First-principles data

[r²SCAN] Ni2MnAl (space group Fm-3m): L* = 73, a* value = -4, b* = 4, CIE 1976 a,b chroma = 6
[r²SCAN] LaAgZn2 (space group Fm-3m): L* = 82, a* value = 0.00, b* = 7, CIE 1976 a,b chroma = 7
[r²SCAN] Mo3Zn3N (space group Fd-3m): L* = 80, a* value = 0.00, b* = 3, CIE 1976 a,b chroma = 3
[r²SCAN] La3Ru8P8 (space group P4/mmm): L* = 73, a* value = -3, b* = 0.00, CIE 1976 a,b chroma = 3